compound & space group & case & theory & G [GPa] & Young's modulus E [GPa] \\
\hline
Heusler Pd$_{2}$ZrIn & - & ISPIN = 1 & DFT-r2SCAN & 35.6 & 99.2 \\
LuTiTaO$_{6}$ & P2$_{1}$/c, monoclinic & - & DFT-r2SCAN & 79 & 205 \\